First-principles data

Task: estimate the BEEF-vdW, on RPBE's structures result for a (001) slab of Ti3NbGaGe7 (space group Imm2).
Answer: adsorption energy of H by BEEF-vdW 0.08 eV, adsorption energy of N by BEEF-vdW 0.08 eV and adsorption energy of H less that of N by BEEF-vdW 0.00 eV

Task: estimate the BEEF-vdW, on RPBE's structures result for a (111) slab of C54 titanium disilicide (space group Fddd) (slab: large).
Answer: adsorption energy of H by BEEF-vdW -0.14 eV, adsorption energy of N by BEEF-vdW -0.93 eV and adsorption energy of H less that of N by BEEF-vdW 0.80 eV

Q: What does BEEF-vdW, on RPBE's structures give for a (010) slab of Sr2Rh3 (space group Cmce) (slab: large)?
A: The adsorption energy of H by BEEF-vdW is -0.49 eV, the adsorption energy of CH3 by BEEF-vdW is 0.43 eV and the adsorption energy of H less that of CH3 by BEEF-vdW is -0.93 eV.

Task: estimate the BEEF-vdW, on RPBE's structures result for the (0001) surface of Ni3IrS8 (space group P-3m1) (slab: large).
Answer: adsorption energy of H by BEEF-vdW -0.08 eV, adsorption energy of S by BEEF-vdW 0.45 eV and adsorption energy of H less that of S by BEEF-vdW -0.54 eV

Task: estimate the BEEF-vdW, on RPBE's structures result for a (001) slab of HfTi2CN2 (space group Immm).
Answer: adsorption energy of H by BEEF-vdW 0.10 eV

Task: estimate the BEEF-vdW, on RPBE's structures result for a (112) slab of Cu3AsTe4 (space group I-42m) (slab: large).
Answer: adsorption energy of H by BEEF-vdW -0.09 eV, adsorption energy of CO by BEEF-vdW -0.62 eV and adsorption energy of H less that of CO by BEEF-vdW 0.53 eV

Q: What does BEEF-vdW, on RPBE's structures give for a (100) slab of Ni7RhAs7Se8S (space group P1)?
A: The adsorption energy of H by BEEF-vdW is -0.09 eV.

Task: estimate the BEEF-vdW, on RPBE's structures result for the (0001) surface of YRh5 (space group P6/mmm) (slab: large).
Answer: adsorption energy of H by BEEF-vdW -0.56 eV, adsorption energy of CH3 by BEEF-vdW 0.35 eV and adsorption energy of H less that of CH3 by BEEF-vdW -0.91 eV

Q: What does BEEF-vdW, on RPBE's structures give for a (001) slab of Hf4AuH3 (space group P-4m2) (slab: large)?
A: The adsorption energy of H by BEEF-vdW is 0.42 eV, the adsorption energy of S by BEEF-vdW is -0.91 eV and the adsorption energy of H less that of S by BEEF-vdW is 1.33 eV.

Task: estimate the BEEF-vdW, on RPBE's structures result for a (0001) slab of In4Hf9N6 (space group P-3m1) (slab: large).
Answer: adsorption energy of H by BEEF-vdW 0.27 eV